Computed values

Crystal; Symmetry; Case; Theory; Remark; Result
gas-phase oxidative addition NbHCp2 + H2 → NbH3Cp2; -; -; PW6B95-D3(BJ) on a saddle from the learned potential OrbMol-v2; "not checked against measurements; DFT didn't confirm this saddle"; triplet-path TS energy relative to the isolated reactants (electronic, no ZPE) 248.8 kJ mol⁻¹
hydroxylated monoclinic HfO₂(1̄11) with 2.3 terminal and 2.3 bridging OH per nm²; -; ordered monolayer of the silanetriol C8H20O3Si (O-H* + R-Si(OH)3 → O-Si(OH)2R* + H2O, R = octyl), 2.29 molecules/nm², 1 per cell; r²SCAN+rVV10 on rev-vdW-DF2 geometries; "this kind of calculation missed its lab check; such changes were mostly too negative; the silanes aren't cross-linked; protons moved, so the layer isn't quite the equation's product; includes a rearrangement of the surface"; work function change upon coating (vacuum level shift, no band bending) -1.32 eV
reaction H2* + I* → HI* + H* on Al-terminated Al3Ta(110) precovered with 6.5 I per nm²; -; 1.4 nm² surface supercell; RPBE//rev-vdW-DF2; "not checked against measurements; the layer rearranges into a higher form than its reference, and a lower one may exist; an adsorbed state may be short-lived; the surface itself rearranges; the layer rearranges into a lower form than its reference; the layer has a lower arrangement that the search missed"; surface reaction energy ΔE, each adsorbate in its own cell -0.37 eV
ZrSi2; Cmcm; interstitial Na; optB86b-vdW on r²SCAN geometries; "not checked against measurements; it pushes an atom of Si off its site"; dissolution energy of Na, referenced to bulk Na 4.38 eV
amorphous In-Ga oxide (In:Ga = 3:1); -; "In atom (bonded to 5 O; to 6 O without the defect; 2.77 Å from the defect) at an O vacancy holding one H (charge +1; as H on metal; the missing O was bonded to 4 In; nearest metals In at 1.9 Å, In at 2.3 Å, In at 2.6 Å, In at 2.8 Å and In at 3.3 Å)"; LAK on r²SCAN geometries; "such values missed their lab check, which had only other elements; a learned potential made the glass"; QCC C_Q for In-115 -374 MHz
alpha-Al2O3; R-3c; interstitial Al, net spin 0 μB at charge -1 and 1 μB at charge -2, in a metastable form at charge -1; DD-r²SCAN; -; "trap level Et − Ev (1-/2-) 8.49 eV; trap depth Ec − Et (1-/2-) 1.66 eV"
ordered In₀.₂₅Al₀.₇₅As; P4̄3m; Sn-on-As substitution (Sn_As), ordered alloy; HSE; not checked against measurements; "ZPL (e⁻ capture at q = 0) 1.44 eV; lattice relaxation energy for electron capture by the 0 charge state 0.29 eV; mean phonon energy Eph for capture of an electron by the 0 charge state 25 meV; Huang–Rhys factor S (lower bound, electron capture, q = 0) 11.5; classical NMP barrier (e⁻ capture, initial charge state 0) 1.13 eV; emission maximum assuming radiative electron capture by a center of charge 0 1.15 eV"
single Al adatom at an A-type step on Al(111) with Ag in every other edge site; -; -; RPBE; "the same calculation in r2SCAN+rVV10 missed its lab check on metal adatoms; the adatom is metastable, as it's lower once it enters or rearranges the surface; the added element's arrangement is assumed"; E_ads at the step foot (vs. free atom, negative = bound) -2.977 eV